With r2SCAN, we obtain for 413 MAX phase AlTi₄N₃ a product λ⟨ω²⟩ of EPC constant and mean square phonon frequency in r2SCAN, with any SOC correction of 240 meV² and a r2SCAN logarithmically averaged phonon energy ħω_log, with the spin-orbit coupling correction if any of 36.3 meV.
With r2SCAN, we obtain for CoNi₃Si₈ in Pm3̄m, no. 221 a product λ⟨ω²⟩ of EPC constant and mean square phonon frequency in r2SCAN, with any SOC correction of 177 meV² and a r2SCAN logarithmically averaged phonon energy ħω_log, with the spin-orbit coupling correction if any of 24.9 meV.
With r2SCAN, we obtain for Ti₃GaC₂ in P6₃/mmc, no. 194 a product λ⟨ω²⟩ of EPC constant and mean square phonon frequency in r2SCAN, with any SOC correction of 376 meV² and a r2SCAN logarithmically averaged phonon energy ħω_log, with the spin-orbit coupling correction if any of 25.7 meV.
With Eliashberg theory (on r2SCAN's linear response, with PBEsol's spin-orbit correction), we obtain for silicon telluride (Si₂Te₃) in P3̄1m, no. 162 a product λ⟨ω²⟩ of EPC constant and mean square phonon frequency in r2SCAN, with any SOC correction of 173 meV² and a r2SCAN logarithmically averaged phonon energy ħω_log, with the spin-orbit coupling correction if any of 10.3 meV.